First-principles data

| crystal | space group | method | result |
|---|---|---|---|
| Sc2CuAl | P4/mmm, No. 123 | r2SCAN | V_zz at the Sc nucleus 0.10 ×10²¹ V/m²; EFG asymmetry (Sc) 0.00; absolute value of the nuclear quadrupole coupling constant of scandium 0.509 MHz; highest Sc NQR frequency 0.109 MHz; V_zz at the Cu nucleus 0.72 ×10²¹ V/m²; EFG asymmetry (Cu) 0.00 |
| NiIr2 | Pnma, No. 62 | r2SCAN | spontaneous magnetization 0.33 T; spin polarization at the Fermi level -2 % |
| Mg2In2Te5 | P-3m1 | r²SCAN+rVV10 | E(VB) − E(VB−1) 0.00 eV |
| Rb2Ag2BaCl6 | C2/m, No. 12 | r²SCAN+rVV10 | cell volume per atom 32.2 Å³ per atom |
| W6PCl17 | C2, No. 5 | HSE06 | largest absolute integrated magnetization in any W atomic sphere 1.10 μ_B |
| Ta2Ir2Au | P4/mbm | r2SCAN | unscreened Drude plasma frequency ħω_p 4.44 eV; minimum Drude plasma frequency over polarization directions 4.21 eV; position of the lowest plasmon resonance 15.32 eV; percentage of solar radiation absorbed by an opaque slab 45 %; T_vis of a 10 nm film 22 %; hyperbolic spectral bandwidth Δ(ħω) 0.00 eV |
| Ba(VO)2(HSeO3)2(SeO3)2 | P2_1/c, No. 14 | r²SCAN+U shifted to the HSE06 gap | n_∞ 1.88; optical permittivity ε_opt 3.54; n at 589 nm 1.92; double refraction at long wavelengths 0.052; refractive-index anisotropy at 589 nm 0.055; reciprocal dispersive power 37 |
| TcAlGe | I4mm, No. 107 | r2SCAN | G 150 GPa; Young's modulus E 356 GPa; Poisson ratio 0.19; density ρ 7.75 g cm⁻³; B 189 GPa; A_U 0.11 |